First-principles data

| Compound | Symmetry | Case | Theory | Vacuum work function [eV] |
|---|---|---|---|---|
| Pd3ZnIn2 | P4/mmm | (101) surface, 6.0 Å film | r2SCAN meta-GGA | 4.3 |